When the reaction [C4H9S]* + MoO2Cl2 → Cl* + [C4H9S]MoO2Cl at a full inhibitor layer of butanethiol (bound by BuSH + F* → C4H9S* + HF; 4.2 per nm²) on amorphous HfO2 bearing 6.7 fluorine atoms per square nanometer (cell footprint 1.19 nm², gas pressure set to 10 Pa) is calculated with transition-state theory on rev-vdW-DF2//r2SCAN+rVV10 (remark: not checked against measurements; an unconfirmed saddle; one patch of a glass that a learned potential made; the slab has a lower form; with estimated vibrations), the Arrhenius E_a of the reaction from the adsorbed state at 400 °C is 0.39 eV, the decadic logarithm of the rate coefficient in s⁻¹ for reaction out of the adsorbed state at 400 °C is 10.3, the log10 of the backward rate constant (s⁻¹) at 400 °C is 11.4 and the base-10 logarithm of the reactive sticking coefficient, 400 °C is -2.0.